Simulation summary

Calculations on Hf2SSeTe2 (C2/m) with PBE yield a Hf-site bond length averaged over the 6 nearest neighbours of 2.764 Å.

Calculations on PtNi₃Al₄ (P4/mmm, no. 123) (+3.6% shear deformation between [001] and [110]) with LDA (VWN) yield a DOS near EF (about ±0.2 eV) of 0.404 states/eV per atom.